| crystal | space group | method | remark | result |
|---|---|---|---|---|
| ReAlGe | P4/nmm | PET-OMAD-S (machine-learned potential) | - | shear modulus (Hill average) 135.1 GPa; Young's modulus (Hill average) 327.7 GPa; elastic constant C11 334.9 GPa; elastic constant C12 124.2 GPa; elastic constant C13 106.8 GPa; elastic constant C33 363.8 GPa |
| CdNaKSiS$_2$Se$_2$ | P1 | PET-MAD-S 1.6 (machine-learned potential) | - | shear modulus (Hill average) 12.34 GPa; Young's modulus (Hill average) 32.75 GPa; Poisson's ratio (Hill average) 0.327; longitudinal speed of sound in a polycrystal 3.687 km/s; transverse speed of sound in a polycrystal 1.868 km/s; elastic Debye temperature 213.4 K |
| Y4Co4InGa | C2/m | MACE-MPA-0 (machine-learned potential) | - | shear modulus (Hill average) 38.89 GPa; Young's modulus (Hill average) 100.8 GPa; highest zone-centre vibration of the computed cell 206.2 cm⁻¹; energy of mixing from Y2Co2Ga and Y2Co2In in the Immm structure 6.345 meV/atom; Poisson's ratio (Hill average) 0.296; longitudinal speed of sound in a polycrystal 4.473 km/s |
| In3NPSb | P3m1 | PET-MAD-S 1.6 (machine-learned potential) | - | shear modulus (Hill average) 22.34 GPa; Young's modulus (Hill average) 59.95 GPa; elastic constant C11 88.26 GPa; elastic constant C12 47.08 GPa; elastic constant C13 43.55 GPa; elastic constant C33 129.5 GPa |
| WAlYS$_6$ | P312 | DFT-PBEsol | - | shear modulus (Hill average) 21.15 GPa; Young's modulus (Hill average) 57.85 GPa; elastic constant C11 133.2 GPa; elastic constant C12 75.24 GPa; elastic constant C13 55.24 GPa; elastic constant C33 71.04 GPa |
| ordered Mg$_{0.8}$Zn$_{0.2}$O | Immm | rigid-ion Morse (force field) | - | shear modulus (Hill average) 103.1 GPa; Young's modulus (Hill average) 257.9 GPa; Poisson's ratio (Hill average) 0.251; longitudinal speed of sound in a polycrystal 8.516 km/s; transverse speed of sound in a polycrystal 4.913 km/s; elastic Debye temperature 768.6 K |
| BiScBa$_2$O$_6$ | R$\bar{3}$ | DFT-HSE06 | doubtful: the cell is unstable against strain in DFT | shear modulus (Hill average) 88.69 GPa; Young's modulus (Hill average) 219.6 GPa; elastic constant C11 257.6 GPa; elastic constant C12 80.60 GPa; elastic constant C13 80.88 GPa; elastic constant C33 257.0 GPa |
| KVTe3 | C2221 | DFT-r2SCAN | - | shear modulus (Hill average) 7.99 GPa; Young's modulus (Hill average) 21.21 GPa; Poisson's ratio (Hill average) 0.327; longitudinal speed of sound in a polycrystal 2.502 km/s; transverse speed of sound in a polycrystal 1.269 km/s; elastic Debye temperature 133.9 K |
| Ni$_3$CoPd$_2$Pt$_2$ | C2/m | EAM (force field) | - | shear modulus (Hill average) 58.22 GPa; Young's modulus (Hill average) 159.5 GPa; highest zone-centre vibration of the computed cell 276.7 cm⁻¹; Poisson's ratio (Hill average) 0.370; longitudinal speed of sound in a polycrystal 4.551 km/s; transverse speed of sound in a polycrystal 2.070 km/s |
| Pt$_3$SrSi$_2$ | P6/mmm | SevenNet-0 (machine-learned potential) | - | shear modulus (Hill average) 23.66 GPa; Young's modulus (Hill average) 67.16 GPa; elastic constant C11 154.2 GPa; elastic constant C12 124.0 GPa; elastic constant C13 126.3 GPa; elastic constant C33 195.1 GPa |
| RhKCs$_2$H$_6$ | Fm$\bar{3}$m | DFT (LDA) | - | shear modulus (Hill average) 14.33 GPa; Young's modulus (Hill average) 36.67 GPa; elastic constant C11 43.33 GPa; elastic constant C12 19.87 GPa; elastic constant C44 16.38 GPa |
| Ta2Ti2MoP5 | P-6m2 | PET-OMat-S (machine-learned potential) | - | shear modulus (Hill average) 99.83 GPa; Young's modulus (Hill average) 249.3 GPa; elastic constant C11 239.3 GPa; elastic constant C12 93.79 GPa; elastic constant C13 125.2 GPa; elastic constant C33 364.1 GPa |
| PdRu$_2$Hf$_3$ | P4/mmm | MACE-MPA-0 (machine-learned potential) | - | shear modulus (Hill average) 54.16 GPa; Young's modulus (Hill average) 146.0 GPa; elastic constant C11 251.6 GPa; elastic constant C12 107.8 GPa; elastic constant C13 132.8 GPa; elastic constant C33 194.8 GPa |
| HfW4S10 | C2/m | rVV10 | - | shear modulus (Hill average) 30.49 GPa; Young's modulus (Hill average) 75.74 GPa; Poisson's ratio (Hill average) 0.242 |
| ordered In$_{0.375}$Ga$_{0.625}$P | P3m1 | PET-OMat-S (machine-learned potential) | - | shear modulus (Hill average) 38.63 GPa; Young's modulus (Hill average) 97.10 GPa; elastic constant C11 118.7 GPa; elastic constant C12 43.24 GPa; elastic constant C13 32.11 GPa; elastic constant C33 147.6 GPa |
| ScMgAl | Imma | SevenNet-0 (machine-learned potential) | - | shear modulus (Hill average) 27.25 GPa; Young's modulus (Hill average) 73.09 GPa; Poisson's ratio (Hill average) 0.341; longitudinal speed of sound in a polycrystal 6.594 km/s; transverse speed of sound in a polycrystal 3.239 km/s; elastic Debye temperature 395.6 K |
| CSi5 | P2/m | PET-OMAD-S (machine-learned potential) | - | shear modulus (Hill average) 62.02 GPa; Young's modulus (Hill average) 155.6 GPa; Poisson's ratio (Hill average) 0.255; Vickers hardness (empirical estimate) 9.365 GPa; longitudinal speed of sound in a polycrystal 8.538 km/s; transverse speed of sound in a polycrystal 4.899 km/s |
| In₄TeSeS₂ | R3m, no. 160 | PET-MAD-S 1.6+D3(BJ) (machine-learned potential) | - | shear modulus (Hill average) 15.77 GPa; Young's modulus (Hill average) 40.25 GPa; elastic constant C11 68.15 GPa; elastic constant C12 23.25 GPa; elastic constant C13 14.25 GPa; elastic constant C33 41.29 GPa |
| CdBaPH | P6$_3$mc | DFT-PBEsol | - | shear modulus (Hill average) 33.74 GPa; Young's modulus (Hill average) 82.63 GPa; elastic constant C11 99.32 GPa; elastic constant C12 32.76 GPa; elastic constant C13 28.13 GPa |
| Al$_3$PAs$_2$ | Imm2 | GFN1-xTB (tight binding) | - | shear modulus (Hill average) 31.73 GPa; Young's modulus (Hill average) 82.44 GPa; Poisson's ratio (Hill average) 0.299; Vickers hardness (empirical estimate) 4.791 GPa; longitudinal speed of sound in a polycrystal 5.732 km/s; transverse speed of sound in a polycrystal 3.069 km/s |
| Fe$_2$Pt$_5$Ni | I4/mmm | EAM (force field) | - | shear modulus (Hill average) 68.07 GPa; Young's modulus (Hill average) 186.7 GPa; highest zone-centre vibration of the computed cell 220.6 cm⁻¹; energy of mixing from Ni3Fe and Pt3Fe in the Pm-3m structure -38.14 meV/atom; Poisson's ratio (Hill average) 0.371; longitudinal speed of sound in a polycrystal 4.319 km/s |
| Gd3GaO6 | R3 | DFT-HSE06 | - | shear modulus (Hill average) 58.48 GPa; Young's modulus (Hill average) 154.7 GPa; highest zone-centre vibration of the computed cell 620.0 cm⁻¹; largest spin moment on one atom 6.939 μB; energy of mixing from Ga2O3 and Gd2O3 in the R-3c structure 68.67 meV/atom; Poisson's ratio (Hill average) 0.323 |
| KTlPbI4 | Cm | AM05 | - | shear modulus (Hill average) 6.09 GPa; Young's modulus (Hill average) 15.38 GPa; highest zone-centre vibration of the computed cell 101.3 cm⁻¹; energy of mixing from Tl2PbI4 and K2PbI4 in the C2/m structure -0.259 meV/atom; Poisson's ratio (Hill average) 0.263; longitudinal speed of sound in a polycrystal 1.912 km/s |
| ZnMnSi | P4/nmm | SevenNet-0 (machine-learned potential) | not the ground state | shear modulus (Hill average) 19.76 GPa; Young's modulus (Hill average) 55.46 GPa; elastic constant C11 117.9 GPa; elastic constant C12 60.07 GPa; elastic constant C13 91.86 GPa; elastic constant C33 203.9 GPa |